First-principles data

When C₄H₁₈B₁₀N₂ in C2/c is calculated with r2SCAN+rVV10, the field gradient Vzz (N) is -2.42 ×10²¹ V/m², the field gradient's asymmetry (N) is 0.19, the quadrupole coupling size (N) is 1.20 MHz and the highest NQR line (N) is 0.955 MHz.
When Sr2Gd2Ge2O in I4/mmm is calculated with HSE06, the computed band gap is 0.0 eV.
When Nd₂HoIn₃Te₆ in C2/m is calculated with HSE06 (remark: 4f levels left out), the computed least direct gap is 1.00 eV.
When YPdPtIn in P-3m1 is calculated with r²SCAN, the plasma frequency is 4.74 eV, the rms Fermi velocity is 5.66 ×10⁵ m/s, the resistivity times mean free path is 13.5 ×10⁻¹⁶ Ω m², the lowest plasma frequency is 3.58 eV, the highest plasma frequency is 5.22 eV and the resistivity times mean free path along best axis is 11.3 ×10⁻¹⁶ Ω m².